Simulation summary

At the DFT-PBE level, Na2LiBiO4 [P-6m2] shows an enthalpy of formation of -1.11 eV atom⁻¹. At the PET-OMat-S (machine-learned potential) level, Mg2 Mn2 N1 [P4/mmm] (remark: not the ground state) shows an enthalpy of formation of 0.00 eV atom⁻¹. At the SCAN level, Al1 Ta1 W4 Zr2 [P4/mmm] (remark: doubtful: it includes the strain energy of another functional's geometry) shows an enthalpy of formation of 0.21 eV atom⁻¹. According to PET-OMat-S (machine-learned potential), ordered Sn2.5Ge0.5C2 [R3m] (remark: doubtful: it includes the strain energy of another functional's geometry) has an enthalpy of formation of 1.00 eV atom⁻¹. At the DFT (LDA) level, Co6 Ga6 Mg1 [P6/mmm] (remark: doubtful: it includes the strain energy of another functional's geometry) shows an enthalpy of formation of -0.25 eV atom⁻¹. At the PBE+D3(BJ) level, Ca1 Hg2 Sb2 [I4/mmm] shows an enthalpy of formation of -0.24 eV atom⁻¹. According to MACE-MPA-0 (machine-learned potential), Ge5 Si9 [R3m] has an enthalpy of formation of 0.01 eV atom⁻¹. At the DFT-PBE level, Ca1 Hf2 O6 Pb1 [P4/mmm] shows an enthalpy of formation of -2.88 eV atom⁻¹.